SevenNet-0 (machine-learned potential) predicts that YSi2TaO8 (space group I-4m2) (+3% shear strain between [001] and [110]) has an E_strain of 2.384 meV per atom and a shearing stress (τ) of 2.251 GPa.

DFT (r2SCAN) gives ordered Mg0.5Cd0.5Se0.25Te0.75 (space group Cm) (-1.6% uniaxial strain along [001]) an E_strain of 1.061 meV per atom and an axial stress under uniaxial loading (tensile positive) of -0.609 GPa.

PET-OMAD-S (machine-learned potential) gives zinc-blende Si0.5Ge0.5 (space group F-43m) (-2.25% biaxial strain in the (001) plane, other dimensions held) an E_strain of 12.40 meV per atom and an average in-plane normal stress (+ tensile, − compressive) of -4.381 GPa.

SevenNet-0 (machine-learned potential) predicts that AgBiGe2P4 (space group I-4) (-1% biaxial strain in the (001) plane) has an E_strain of 0.931 meV per atom and an average in-plane normal stress (+ tensile, − compressive) of -0.619 GPa.

DFT (PBEsol) gives 10H-SiC (space group P3m1) (+3.6% biaxial strain in the (0001) plane) an E_strain of 45.97 meV per atom and an average in-plane normal stress (+ tensile, − compressive) of 18.45 GPa.

DFT (PBE) predicts that SnSiO4 (space group Cmmm) (+1% uniaxial strain along [100]) has an E_strain of 1.081 meV per atom and an axial stress under uniaxial loading (tensile positive) of 3.678 GPa.

CHGNet 0.3.0 (machine-learned potential) predicts that a nanosheet of CrTe2 (+1% uniaxial strain in its plane, at right angles to a shortest lattice vector) has an E_strain of 0.144 meV per atom and a uniaxial stress as force per unit width (positive for tension) of 0.099 N/m.

EAM (force field) predicts that WMo2 (space group P-3m1) (-0.5% biaxial strain in the (0001) plane) has an E_strain of 1.224 meV per atom and an average in-plane normal stress (+ tensile, − compressive) of -2.471 GPa.

MACE-MPA-0 (machine-learned potential) predicts that MgLu4Pd2Zn (space group R-3m) (+2.4% biaxial strain in the (0001) plane, other dimensions held) has an E_strain of 12.99 meV per atom and an average in-plane normal stress (+ tensile, − compressive) of 3.705 GPa.

Stillinger-Weber (force field) predicts that ordered Hg0.5Zn0.5Te (space group P-4m2) (-0.75% uniaxial strain along [110]) has an E_strain of 0.194 meV per atom and an axial stress under uniaxial loading (tensile positive) of -0.266 GPa.

PBE+D3 predicts that Ag5As (space group R32) (-1.6% biaxial strain in the (0001) plane) (remark: doubtful: it includes the strain energy of another functional's geometry) has an E_strain of 6.583 meV per atom.

MACE-MPA-0 (machine-learned potential) gives Ta2O5 (space group Pmm2) (-1.5% uniaxial strain along [100]) (remark: doubtful) an E_strain of 5.395 meV per atom and an axial stress under uniaxial loading (tensile positive) of -8.169 GPa.

SevenNet-l3i5 (machine-learned potential) predicts that CdGa2GeN4 (space group I-4) (-1.5% biaxial strain in the (001) plane) has an E_strain of 3.635 meV per atom and an average in-plane normal stress (+ tensile, − compressive) of -3.124 GPa.

EAM (force field) gives L10 TiAl (+2% uniaxial strain along [100]) an E_strain of 3.327 meV per atom and an axial stress under uniaxial loading (tensile positive) of 3.049 GPa.

PET-OMat-S (machine-learned potential) gives hexagonal LiO (space group P63/mmc) (-0.75% biaxial strain in the (0001) plane) an E_strain of 0.660 meV per atom and an average in-plane normal stress (+ tensile, − compressive) of -1.746 GPa.

MACE-MPA-0 (machine-learned potential) gives Fe2Ni (space group C2/m) (+0.5% biaxial strain in the (001) plane) an E_strain of 0.254 meV per atom and an average in-plane normal stress (+ tensile, − compressive) of 0.691 GPa.

PBEsol+D3 predicts that hexagonal ZnSe (+1% biaxial strain in the (0001) plane) has an E_strain of 1.818 meV per atom and an average in-plane normal stress (+ tensile, − compressive) of 1.304 GPa.

rigid-ion Morse (force field) gives alpha-LiAlO2 (+2.4% biaxial strain in the (0001) plane) an E_strain of 14.04 meV per atom and an average in-plane normal stress (+ tensile, − compressive) of 11.34 GPa.

PBE+D3(BJ) predicts that ordered Ge2.5Si0.5N4 (space group R-3m) (+1% biaxial strain in the (0001) plane) (remark: doubtful: it includes the strain energy of another functional's geometry) has an E_strain of 0.115 meV per atom.

PET-OMAD-S (machine-learned potential) gives Pb2SnTiO6 (space group P4mm) (-2% uniaxial strain along [100]) an E_strain of 3.225 meV per atom and an axial stress under uniaxial loading (tensile positive) of -3.927 GPa.

BLYP gives Zr3Te2S (space group R32) (-0.8% biaxial strain in the (0001) plane) an E_strain of 1.238 meV per atom and an average in-plane normal stress (+ tensile, − compressive) of -1.064 GPa.

SevenNet-0 (machine-learned potential) predicts that Fe6Co2PtNi3 (space group Pm) (+2.4% biaxial strain in the (001) plane) has an E_strain of 5.809 meV per atom and an average in-plane normal stress (+ tensile, − compressive) of 3.128 GPa.

PET-OMat-S (machine-learned potential) predicts that MnS (space group P63/mmc) (-2.4% uniaxial strain along [11-20]) has an E_strain of 2.443 meV per atom and an axial stress under uniaxial loading (tensile positive) of -2.419 GPa.

PET-MAD-S 1.6 (machine-learned potential) gives AlB2-type ZrB2 (-2.4% biaxial strain in the (0001) plane) an E_strain of 14.08 meV per atom and an average in-plane normal stress (+ tensile, − compressive) of -9.737 GPa.

PET-OMAD-S+D3(BJ) (machine-learned potential) predicts that a nanosheet of ordered AsSeBr0.25Cl0.25I0.5 (+1.5% uniaxial strain along a shortest lattice vector) has an E_strain of 1.004 meV per atom and a uniaxial stress as force per unit width (positive for tension) of 0.718 N/m.

DFT (r2SCAN) gives ordered Sn0.5Ge0.5 (space group C2/m) (+0.75% biaxial strain in the (001) plane) (remark: doubtful: it includes the strain energy of another functional's geometry) an E_strain of -0.579 meV per atom.

MACE-MPA-0 (machine-learned potential) predicts that W5Mo2 (space group C2/m) (-0.8% biaxial strain in the (010) plane) has an E_strain of 3.597 meV per atom and an average in-plane normal stress (+ tensile, − compressive) of -4.609 GPa.

PET-OMat-S (machine-learned potential) gives Ge3Si (space group R3m) (+1.2% shear strain between [0001] and [11-20]) an E_strain of 0.406 meV per atom and a shearing stress (τ) of 0.493 GPa.

PBE+D3(BJ) gives ordered Al0.5InGa0.5O3 (space group R3) (-3% biaxial strain in the (0001) plane) an E_strain of 25.92 meV per atom and an average in-plane normal stress (+ tensile, − compressive) of -12.51 GPa.

rigid-ion Morse (force field) gives tetragonal ZrO2 (-1% uniaxial strain along [001]) (remark: doubtful) an E_strain of 2.223 meV per atom and an axial stress under uniaxial loading (tensile positive) of -6.495 GPa.

PET-OMat-S (machine-learned potential) gives Hf2WTiO8 (space group Pm) (-2.4% biaxial strain in the (001) plane, other dimensions held) an E_strain of 23.09 meV per atom and an average in-plane normal stress (+ tensile, − compressive) of -13.27 GPa.

GFN1-xTB (tight binding) gives MoSSe (space group P-3m1) (-3% biaxial strain in the (0001) plane) (remark: doubtful: it relaxed to a cell whose proportions differ from the given one's by over 8%) an E_strain of 19.06 meV per atom and an average in-plane normal stress (+ tensile, − compressive) of -5.589 GPa.